First-principles data

At the r²SCAN+rVV10 level, Sr₆AsP₂I₃ [C2/m, No. 12] shows a calculated SOC-corrected minimum direct gap of 1.87 eV.
At the DFT (r2SCAN) level, alpha-UOF₄ shows a calculated SOC-corrected minimum direct gap of 2.43 eV.
At the r²SCAN+rVV10 level, ThPbLi₂Cl₈ [P1̄, No. 2] shows a calculated SOC-corrected minimum direct gap of 3.81 eV.
At the r²SCAN+rVV10 level, CsAs₄O₆I [P6/mmm, No. 191] shows a calculated SOC-corrected minimum direct gap of 3.48 eV.
According to r²SCAN+rVV10, Al2SnSe4 [Cccm] has a calculated SOC-corrected minimum direct gap of 1.92 eV.
According to DFT (r2SCAN), SnCd₂Tl₃F₉ [P3̄m1, No. 164] has a calculated SOC-corrected minimum direct gap of 2.21 eV.
At the r²SCAN+rVV10 level, ordered PbI₁.₅Cl₀.₅ [P3̄m1, No. 164] shows a calculated SOC-corrected minimum direct gap of 1.80 eV.
According to DFT (r2SCAN), HfRhBi [F-43m] has a calculated SOC-corrected minimum direct gap of 0.54 eV.
At the r²SCAN+rVV10 level, IrK₃Br₆ [P2₁/c, No. 14] shows a calculated SOC-corrected minimum direct gap of 2.00 eV.
According to DFT (r2SCAN), RaLi₂SiS₄ [I4̄2m, No. 121] has a calculated SOC-corrected minimum direct gap of 3.25 eV.
At the r²SCAN+rVV10 level, K₃OI [Pm3̄m, No. 221] shows a calculated SOC-corrected minimum direct gap of 1.58 eV.
According to DFT (r2SCAN), BiLiGe₂O₆ [C2/c, No. 15] has a calculated SOC-corrected minimum direct gap of 3.13 eV.